We ran ωB97M-V/C-PCM//B3LYP-D4 with no outer waters and a literature proton hydration energy on the aqueous equilibrium [MoO(OH)3(H2O)] + Cl⁻ + H⁺ ⇌ [MoOCl(OH)2(H2O)2] (remark: not checked against measurements, and ωB97M-V/SMD's mean absolute error on binding constants is 8.1 log units) and found that its log10 of the equilibrium constant at 25 °C is 4.5.
We ran ωB97M-V/SMD//B3LYP-D4 with 12 explicit outer waters plus a DLPNO-CCSD(T) correction found without them on [VO2(H2O)4]⁺(aq) + HF(aq) ⇌ [VOF(OH)(H2O)3]⁺(aq) + H2O (remark: not checked against measurements, and ωB97M-V/SMD's mean absolute error on binding constants is 1.8 log units) and found that its log10 of the equilibrium constant at 25 °C is -5.4.